Calculated properties

MACE-MPA-0 (machine-learned potential) run on Ti2Sn3Se10 (space group No. 2), I_Se defect (site 2 of 5), 1 of 20 replaced (remark: doubtful: it includes the strain energy of another functional's geometry) finished: substitutional energy = -0.30 eV
rVV10 run on SnZrNb2S8 (space group No. 156), Cu_Sn defect, 1 of 4 replaced finished: substitutional energy = 1.72 eV
DFT (PBEsol) run on VMo2CrO6 (space group No. 146), Nb_Cr defect, 1 of 4 replaced finished: substitutional energy = -1.06 eV
DFT (LDA) run on Zr2TiSe3Te3 (space group No. 156), P_Se defect (site 3 of 3), 1 of 12 replaced (remark: doubtful: it includes the strain energy of another functional's geometry) finished: substitutional energy = 1.53 eV
DFT (LDA) run on TaWV2S8 (space group No. 25), Sb_V defect (site 1 of 2), 1 of 4 replaced (remark: doubtful: it includes the strain energy of another functional's geometry) finished: substitutional energy = 4.66 eV
PET-OMAD-S (machine-learned potential) run on PtAuGa2 (space group P-3m1), Ag substituting for Au, 1 in 9 finished: substitutional energy = 0.56 eV
N12 run on Cs2ZnP2Se6 (space group P-1), I substituting for Se (site 1 of 6), 1 in 24 (remark: doubtful: it includes the strain energy of another functional's geometry) finished: substitutional energy = 0.47 eV
MACE-MPA-0 (machine-learned potential) run on CaOF (space group C2/m), P substituting for O, 1 in 8 finished: substitutional energy = 3.05 eV